Simulation summary

A substitutional Rh impurity at the In site (Rh<sub>In</sub>) in cubic indium(III) phosphide in #216 (lowest-energy configuration for each charge state) was studied in r²SCAN, where its lowest principal value of the elastic dipole (positive if it expands the crystal) (charge +1, Fermi level at the valence band top) equals -8.8 eV, its middle principal value of the elastic dipole (positive if it expands the crystal) (charge +1, Fermi level at the valence band top) equals -8.2 eV and its highest principal value of the elastic dipole (positive if it expands the crystal) (charge +1, Fermi level at the valence band top) equals -3.0 eV.
Within HSE06 on r2SCAN geometries, an O atom (bonded to 4 Zn; 2.97 Å from the defect) at an O vacancy with one H 2.8 Å away (charge -1; as H on metal; the missing O was bonded to 3 Ga; the metals nearest to the vacant site are Ga at 1.5 Å, Ga at 1.6 Å, Ga at 2.5 Å, Zn at 3.3 Å and Zn at 3.7 Å) in Ga-Zn-O in the amorphous phase (Ga:Zn at. ratio 1:2) (remark: such values missed their lab check; a learned potential made the glass; metals trap two of the electrons, and in HSE06 such forms are almost never as stable as charge +1) is found to have a quadrupole coupling C_Q of ¹⁷O of -1.91 MHz.
Within HSE06 on r2SCAN geometries, interstitial Zr at the perfect screw dislocation in Si in Fd-3m (Burgers vector 1/2⟨110⟩, line along ⟨110⟩, core structure: glide set, reconstructed with a double period, one defect per 15.4 Å of line) (remark: the same calculation in r2SCAN missed its lab check) is found to have a binding energy to the dislocation (positive if they attract, Fermi level at mid-gap, charge 0 at the core and +1 in the bulk) of 1.62 eV, a binding energy to the dislocation (positive if they attract, charge +1) of 1.47 eV and a binding energy to the dislocation (positive if they attract, charge 0) of 1.99 eV.
Al on Si's site next to Ge on Si's site in α-quartz SiO2 in P3221 (net spin 1 μB at charge 0 and 0 μB at charge -1) was studied in DD-r2SCAN (remark: such values missed their lab check), where its emission width at 0 K (electron capture at charge 0) equals 0.74 eV and its emission width at 0 K (hole capture at charge -1) equals 0.64 eV.
Within r²SCAN, ZnTe (F-43m) with Li on 1.56% of the Zn sites (2.8×10²⁰ cm⁻³) (periodic array of neutral dopants, at the undoped r2SCAN+rVV10 lattice, no spin-orbit coupling) (remark: not checked against measurements) is found to have a theoretical band gap of the undoped host of 1.861 eV.
An ordered monolayer of the thiol C11H24OS (R-SH → RS* + ½ H2, R = 11-hydroxyundecyl) on bare Rh(111) was studied in optB88-vdW on rev-vdW-DF2 geometries (remark: not checked against measurements; a small difference, which magnifies errors), where its reaction energy per added molecule (on going from 4.02 to 4.60 per nm², negative if favourable) equals -2.5 eV and its reaction energy per added molecule (on going from 4.60 to 5.36 per nm², negative if favourable) equals -2.2 eV.
An O atom (bonded to 1 In and 2 Ga; 2.87 Å from the defect) at an O vacancy holding one H (charge -1; as H on metal; the missing O was bonded to 2 In and 2 Ga; nearest metals Ga at 1.6 Å, Ga at 1.7 Å, In at 2.5 Å, In at 2.9 Å and In at 3.5 Å) in In-Ga-Zn oxide (amorphous, 3:2:1 metal atomic ratio) was studied in r²SCAN (remark: such values missed their lab check; a learned potential made the glass; metals trap two of the electrons, and in HSE06 such forms are almost never as stable as charge +1; includes a lasting rearrangement of the glass), where its quadrupole coupling C_Q of ¹⁷O equals 4.40 MHz and its field-gradient asymmetry η equals 0.57.
A Zn atom (bonded to 4 O; 3.74 Å from the defect) at an O vacancy holding one H (charge -1; as H on metal; the missing O was bonded to 2 Ga and 1 Zn; nearest metals Ga at 1.5 Å, Ga at 1.7 Å, Zn at 2.3 Å, Ga at 3.2 Å and Ga at 3.3 Å) in In-Ga-Zn oxide (amorphous, 1:3:2 metal atomic ratio) was studied in r²SCAN (remark: such values missed their lab check; a learned potential made the glass; metals trap two of the electrons, and in HSE06 such forms are almost never as stable as charge +1), where its quadrupole coupling C_Q of ⁶⁷Zn equals -32.4 MHz and its field-gradient asymmetry η equals 0.45.
an Ag atom inserted into amorphous La<sub>2</sub>Si<sub>2</sub>O<sub>7</sub> (defect charge 0, energetically preferred site of each cell, arithmetic mean over cells) was studied in r²SCAN (remark: a learned potential made the glass), where its Bader charge of Ag equals 0.14 e and its net spin moment equals 1 μB.
Within HSE06, the C-N pair (C<sub>Ge</sub>–N<sub>Ge</sub>) in diamond-cubic germanium (lowest-energy configuration for each charge state) is found to have a transition level above the valence band top at a hydrostatic volume change of -1.5% (-1/-2) of 0.621 eV, a transition level above the valence band top at -2% biaxial strain in the (001) plane in the most favourable orientation (-1/-2) of 0.372 eV, a transition level above the valence band top at -1% strain under uniaxial stress along [110] in the most favourable orientation (-1/-2) of 0.408 eV and a transition level above the valence band top at +1% strain under uniaxial stress along [110] in the most favourable orientation (-1/-2) of 0.351 eV.
A substitutional S impurity at the O site (S<sub>O</sub>) in ordered Hf<sub>0.5</sub>Zr<sub>0.5</sub>O<sub>2</sub> in #7 (O position, neighbour shell 2 Hf + 1 Zr averaging 2.11 Å, spin moment 1 μB at q = +3, 0 μB at q = +2, metastable at q = +2) was studied in HSE06 (remark: one charge is never the lowest (negative U); such values missed their lab check), where its emission width at 0 K (electron capture at charge +3) equals 0.65 eV.
Within r2SCAN+rVV10, the reaction O-H* + ZrCl4 → O-ZrCl3* + HCl (first ligand exchange) on hydroxylated Al<sub>2</sub>O<sub>3</sub>(0001) of the α phase, with 5.1 terminal and 5.1 bridging OH groups per nm² (1.37 nm² supercell) (remark: this method missed its lab check on barriers) is found to have a transition-state energy (relative to the separated reactants) of -0.83 eV and a reverse barrier (from the adsorbed products) of 0.19 eV.
Within LAK on r2SCAN geometries, an In atom (bonded to 7 O; to 6 O without the defect; 3.78 Å from the defect) at interstitial H (charge -1; as a hydroxyl; nearest metals Ga at 2.4 Å, In at 2.4 Å, In at 2.5 Å, In at 2.7 Å and In at 3.5 Å) in In-Ga-O in the amorphous phase (In:Ga at. ratio 3:1) (remark: such values missed their lab check, which had only other elements; a learned potential made the glass; metals trap two of the electrons, and in HSE06 such forms are almost never as stable as charge +1; includes a lasting rearrangement of the glass) is found to have a quadrupole coupling C_Q of ¹¹⁵In of 192 MHz.
the elementary step CCHCC* → CHCC* + C* on the Al/Cu-terminated (101) surface of θ-CuAl<sub>2</sub> was studied in r2SCAN+rVV10//rev-vdW-DF2 (remark: not checked against measurements; the surface itself rearranges), where its reaction energy (each species adsorbed separately) equals -0.10 eV.
Within optB88-vdW//rev-vdW-DF2, Al(CH<sub>3</sub>) adsorbed on Ir(100) (surface cell area 1.19 nm²) (remark: not checked against measurements; lies above a mixture of thinner and denser layers in rev-vdW-DF2) is found to have a mean formation energy per adsorbate (3.4 per nm², against Al(s), CH4(g) and H2(g)) of -2.41 eV and a mean formation energy per adsorbate (5.0 per nm², against Al(s), CH4(g) and H2(g)) of -2.44 eV.
Within DD-PBE0, F on O's site in amorphous In-Ga-Zn oxide (In:Ga:Zn = 2:3:1) (at an O site originally bonded to Ga at 1.88 Å, Ga at 2.02 Å, Zn at 2.12 Å, In at 2.22 Å) (remark: a learned potential made the glass; not checked against measurements; one site in one model; includes a lasting rearrangement of the glass) is found to have a Fermi level, counted upwards from the conduction band minimum, at which the ion takes two electrons and parts into a neutral O vacancy and a distant ion (charge +1) of 0.35 eV.